Computed values

When a (102)-oriented surface of monoclinic YFeCuGe2 in P21/m is calculated with GGA-PBEsol, the surface energy per unit area is 1.43 J/m^2. We ran r2SCAN+rVV10 on a (103)-oriented surface of tetragonal AgCuI2 in I-42d and found that its surface energy per unit area is 0.26 J/m^2. We ran r2SCAN meta-GGA on a (11-20)-oriented surface of trigonal MnCr2VTe6 in P-31c and found that its surface energy per unit area is 0.56 J/m^2. We ran r2SCAN meta-GGA on the (1-11) surface of CsZn4Fe5S12 in P1 and found that its surface energy per unit area is 0.55 J/m^2. We ran r2SCAN meta-GGA on a (310)-oriented surface of cubic BiCu3Fe4O12 in Im-3 and found that its surface energy per unit area is 1.08 J/m^2. We ran r2SCAN+rVV10 on the (001) surface of BaCdInBi2 in I-4m2 and found that its surface energy per unit area is 0.49 J/m^2. When a (103)-oriented surface of tetragonal RaAu2S2 in I41/amd is calculated with r2SCAN meta-GGA, the surface energy per unit area is 0.39 J/m^2. When a (20-1)-oriented surface of monoclinic Li4Mn3Ga2Te9 in C2 is calculated with r2SCAN meta-GGA, the surface energy per unit area is 0.27 J/m^2. When a (112)-oriented surface of orthorhombic TiNiGe in Pnma (spin polarisation off) is calculated with r2SCAN meta-GGA, the surface energy per unit area is 2.04 J/m^2. When the (10-14) surface of Li6Tc3N6HF2 in P63/mcm is calculated with r2SCAN meta-GGA, the surface energy per unit area is 1.43 J/m^2. We ran r2SCAN+rVV10 on the (102) surface of AgHg6AlTe8 in P-42m and found that its surface energy per unit area is 0.31 J/m^2. We ran r2SCAN meta-GGA on a (011)-oriented surface of orthorhombic Cr2GeN in Cmcm and found that its surface energy per unit area is 1.16 J/m^2. When a (221)-oriented surface of orthorhombic Cs15Au16 in Pmm2 is calculated with r2SCAN meta-GGA, the surface energy per unit area is 0.18 J/m^2. When a (102)-oriented surface of tetragonal Sr2CaSi2O7 in P-421m is calculated with r2SCAN meta-GGA (remark: perhaps lowered by a distortion), the surface energy per unit area is 1.01 J/m^2. When the (21-31) surface of Hf2MnAl3 in R-3m is calculated with r2SCAN meta-GGA, the surface energy per unit area is 2.03 J/m^2. When a (311)-oriented surface of orthorhombic Mn2Cu in Fddd is calculated with r2SCAN meta-GGA, the surface energy per unit area is 1.75 J/m^2.